V4Au2CN (P-3m1)
functional: r2SCAN meta-GGA
reflectance at 450 nm: 54 %
reflectance at 550 nm: 63 %
reflectance at 633 nm: 62 %
reflectance at 650 nm: 60 %

Na₃PaSe₆Zr₂ (P-1)
functional: r2SCAN meta-GGA
average volume per atom: 24 Å³/atom